DFT results

crystal	symmetry	method	spin-orbit-induced spin splitting in the valence band [meV]	VB spin-splitting coefficient α [eV Å]	conduction-band spin splitting Δc [meV]	k-linear conduction-band spin-splitting coefficient [eV Å]
K₂LiPS₄	Fddd	r2SCAN + SOC	0.00	0.00	0.00	0.00